N on O's site in amorphous InGaZnO4, at an O site originally bonded to Ga at 1.89 Å, Ga at 1.89 Å, In at 2.20 Å; r2SCAN meta-GGA (remark: a learned potential made the glass; not checked against measurements, and a related check on crystals missed; the RPA puts such levels lower in energy; one site in one model); transition level ε(-1/+1) measured down from the CBM: 0.40 eV
amorphous gallium zinc oxide (5:1 Ga:Zn) with one O replaced by Cl, O site, originally CN = 3 with r(O–Ga) = 1.84, 1.92, 1.96 Å; HSE06 hybrid DFT (remark: a learned potential made the glass; not checked against measurements; one site in one model); transition level ε(-1/+1) measured down from the CBM: -0.38 eV
interstitial O in amorphous In-Zn oxide (In:Zn = 5:1), at a site where it rests at charge 0 as a peroxide ion, with O bonded to In at 2.31 Å, In at 2.36 Å, In at 2.42 Å, and O bonded to Zn at 2.06 Å, In at 2.20 Å, In at 2.39 Å; HISS (remark: a learned potential made the glass; not checked against measurements, and a related check on crystals missed; one site in one model); transition level ε(-2/0) measured down from the CBM: 0.73 eV; transition level ε(-2/0) measured from the VBM: 2.20 eV
V_O defect in amorphous In-Ga-Zn oxide, In/Ga/Zn = 1/2/1, simulation cell of 171 atoms, sample ID 4; DD-PBE0 (remark: a learned potential made the glass; not checked against measurements); energy of the conduction band minimum relative to the (+2/0) transition level, between each charge state's most favourable site: 0.10 eV
N on O's site in amorphous In-Ga-Zn oxide (In:Ga:Zn = 2:1:3), at an O site originally bonded to Ga at 1.78 Å, Zn at 1.88 Å, Zn at 1.97 Å; DD-PBE0 (remark: a learned potential made the glass; not checked against measurements, and a related check on crystals missed; a single hole may be bound too weakly; one site in one model); transition level ε(0/+1) measured down from the CBM: 0.86 eV; transition level ε(-1/0) measured down from the CBM: 0.50 eV; transition level ε(0/+1) measured from the VBM: 2.17 eV; transition level ε(-1/0) measured from the VBM: 2.53 eV
a-InGaZnO (In:Ga:Zn = 2:3:1) with one O atom replaced by N, on O site, pre-defect bond distances to Ga/In/In = 1.83/2.01/2.33 Å; HSE06 hybrid DFT (remark: a learned potential made the glass; not checked against measurements, and a related check on crystals missed; the RPA puts such levels lower in energy; one site in one model); transition level ε(-1/+1) measured down from the CBM: 1.15 eV
amorphous gallium zinc oxide (1:1 Ga:Zn) with one O replaced by N, O site, originally CN = 3 with r(O–Ga) = 1.88, 1.88, 1.97 Å; HSE06 hybrid DFT (remark: a learned potential made the glass; not checked against measurements, and a related check on crystals missed; a single hole may be bound too weakly; one site in one model); transition level ε(0/+1) measured down from the CBM: 1.75 eV; transition level ε(-1/0) measured down from the CBM: 1.38 eV; transition level ε(0/+1) measured from the VBM: 1.42 eV; transition level ε(-1/0) measured from the VBM: 1.79 eV
a-InGaZnO (In:Ga:Zn = 1:1:2) with one O atom replaced by N, at an O site with original bond lengths of 1.79 and 1.85 Å (Ga–O) and 1.94 Å (Zn–O); HSE06 (relaxed in HSE06) (remark: a learned potential made the glass; not checked against measurements, and a related check on crystals missed; the RPA puts such levels lower in energy; one site in one model); transition level ε(-1/+1) measured down from the CBM: 0.92 eV
amorphous indium zinc oxide (1:3 In:Zn) with one O replaced by Cl, averaged over sites; r2SCAN meta-GGA (remark: a learned potential made the glass; not checked against measurements; some sites trap no further electrons; some of its traps are shallow in r2SCAN, and may ionise in a larger cell); transition level ε(-1/+1) measured down from the CBM: -1.44 eV
a-InGaZnO (In:Ga:Zn = 1:4:1) with one O atom replaced by N, at an O site with original bond lengths of 1.81 and 1.91 Å (Ga–O) and 2.12 Å (In–O); HSE06 (relaxed in HSE06) (remark: a learned potential made the glass; not checked against measurements, and a related check on crystals missed; one site in one model); transition level ε(0/+1) measured down from the CBM: 0.97 eV; transition level ε(-1/0) measured down from the CBM: 1.22 eV; transition level ε(-1/+1) measured from the VBM: 1.72 eV; transition level ε(0/+1) measured from the VBM: 1.84 eV; transition level ε(-1/0) measured from the VBM: 1.59 eV
amorphous indium gallium oxide (1:1 In:Ga) with one O replaced by N, at an O site with original bond lengths of 1.90 and 1.92 Å (Ga–O) and 2.24 Å (In–O); DD-PBE0 (remark: a learned potential made the glass; not checked against measurements, and a related check on crystals missed; a single hole may be bound too weakly; one site in one model; may include the glass's own relaxation); transition level ε(-1/0) measured down from the CBM: 1.27 eV; transition level ε(-1/0) measured from the VBM: 2.30 eV
F on O's site in amorphous In-Ga-Zn oxide (In:Ga:Zn = 4:1:1), at an O site originally bonded to In at 2.08 Å, In at 2.12 Å, In at 2.13 Å; r2SCAN meta-GGA (remark: a learned potential made the glass; not checked against measurements; one site in one model; the ion has left its site, so it's more like an interstitial near a neutral vacancy; in a larger cell the conduction band may take its electrons; includes a lasting rearrangement of the glass); transition level ε(-1/+1) measured down from the CBM: -0.91 eV